First-principles data

tetragonal MoTaHf4Zr2Ge4 (I4mm) was studied in HSE06, where its theoretical band gap equals 0.00 eV.
Within HSE06, rhombohedral SnBa2I6 (R-3m) (lattice parameters set to Sr2SnI6 values) is found to have a theoretical band gap of 2.37 eV.
rhombohedral RbBrCl2 (R-3m) ((0001) plane strained biaxially by -2%) was studied in GW (G₀W₀@PBE), where its theoretical band gap equals 4.96 eV.
tetragonal yttrium tantalate (P-4m2) was studied in GW (G₀W₀@LDA), where its theoretical band gap equals 3.98 eV. Measurements on YTaO4 (phase not stated) find an optical gap of 5.0 eV (luminescence excitation spectrum).